First-principles data

tantalum phosphide in I4_1md, free-standing 0.57 nm thick (001) film, 4 atomic planes, different top and bottom terminations (top: Ta), ordered array of 9 O adatoms per nm² on the upper surface by DFT (r2SCAN) (remark: not checked against measurements; for the clean film: magnetic here, unlike the bulk, perhaps spuriously) → adsorption energy per O atom (against ½ O2, negative if bound, without zero-point energy) -4.79 eV